Simulation summary

* NbCs2SbO6 (C2/m): r2SCAN formation energy -2.22 eV/atom
* Au3Na3Sb2 (R-3m): r²SCAN+rVV10 formation energy -0.39 eV/atom
* HgCa3 (Pnma): PBE formation energy -0.31 eV/atom [experiment: formation enthalpy = -118 kJ/mol (298 K, Knudsen effusion mass spectrometry)]
* OsRe3N (P-6m2): r2SCAN formation energy -0.07 eV/atom